Within LAK on r2SCAN geometries, a Zn atom (bonded to 4 O at 1.88 to 2.01 Å) in amorphous InGaZnO4 quenched at 3 K/ps (pristine, quenched model 8) (remark: such values missed their lab check; a learned potential made the glass) is found to have a quadrupole coupling C_Q of ⁶⁷Zn of 21.8 MHz.